DFT results

r2SCANh run on ordered In₀.₅Ga₀.₅P (P4̄m2), lattice parameters set to InGaAs₂ values finished: computed E_g = 1.20 eV [lab value: unstrained In0.5Ga0.5P (alloy, F-43m): band gap 1.9 eV (298 K, direct, disordered, lattice-matched to GaAs, spectroscopic ellipsometry)]
r2SCAN+D3(BJ) run on disodium oxide (Fm3̄m) finished: computed E_g = 2.78 eV